[bond-order (force field)] ordered CdSe₀.₅Te₀.₅ [P3m1], at 8 GPa: lowest optical phonon at the zone centre (negative if imaginary) = 61.61 cm⁻¹
[DFT-PBEsol] LiAg2 [P6/mmm]: lowest optical phonon at the zone centre (negative if imaginary) = -57.44 cm⁻¹
[MACE-MPA-0 (machine-learned potential)] Bi₂TaPO₈ [Cm]: lowest optical phonon at the zone centre (negative if imaginary) = -480.8 cm⁻¹
[DFT-PBE] L12 TiPd₃ [Pm3̄m]: lowest optical phonon at the zone centre (negative if imaginary) = 131.9 cm⁻¹
[PET-OMAD-S (machine-learned potential)] CaGa₂Se₄ [I4̄]: lowest optical phonon at the zone centre (negative if imaginary) = 72.09 cm⁻¹
[DFT-PBEsol] cubic perovskite NaMgF₃: lowest optical phonon at the zone centre (negative if imaginary) = -36.64 cm⁻¹, mean electronic relative permittivity = 1.935, long-wavelength refractive index (mean over directions) = 1.391, birefringence (extraordinary less ordinary index) = 0.000 [experiment: NaMgF3 (neighborite, Pnma): refractive index 1.364 (at 589 nm, mean, nearly isotropic), size of the birefringence 0.003 (at 589 nm)]
[DFT-PBEsol] In₂O₃ [C2/c]: lowest optical phonon at the zone centre (negative if imaginary) = 80.03 cm⁻¹
[PET-OMat-S (machine-learned potential)] MnSnO₃ [R3c]: lowest optical phonon at the zone centre (negative if imaginary) = 139.7 cm⁻¹